First-principles data

Crystal & Space group & Method & Interband ε2 at 3 eV & Interband ε2 at 5 eV \\
\hline
Ga3 Pt2 Rh1 Sc3 & P-62m, no. 189 & r²SCAN & 15 & 8.8 \\
Sc4Ir3Pt & R-3m & r²SCAN & 6.4 & 18 \\